Simulation summary

Compound, System, Theory, Remark, log10(k_des/s⁻¹) at 200 °C, log10(k_des/s⁻¹) at 300 °C, log10(k_des/s⁻¹) at 400 °C
Al(CH3CH(CH2)CH3)2(Me-amd) adsorbed on Al/Cu-terminated η2-CuAl(001) (axes b < c < a), "Me-amd: N,N'-dimethylacetamidinate", detailed balance with unit sticking on optB88-vdW//rev-vdW-DF2, "the same calculation in rev-vdW-DF2 missed its lab check on binding energies; some starts fell apart, so it may be short-lived", -1.7, 2.5, 5.4